Simulation summary

We ran r²SCAN on BaMg2Ag3 in Cmcm, orthorhombic and found that its electrons per atom (filled shells, Ba 5p) is 6.0, its band centre from the Fermi level (filled shells, Ba 5p) is -14.27 eV, its electrons per atom (filled shells, Ag 4d) is 9.9 and its band centre from the Fermi level (filled shells, Ag 4d) is -5.07 eV.